DFT results

Formula; Functional; Remark; r(Cr–H) for the bond formed in the first product [Å]; Cr–H Mayer bond order in the first product (new bond); Partial atomic charge (Hirshfeld) on Cr in product 1 [e]
exchange reaction CrO2Cl2(g) + SiH2Cl2(g) → CrH(O)2Cl(g) + SiHCl3(g); ωB97X-D3(BJ); a species has a lower, rearranged form; 1.55; 0.83; 0.69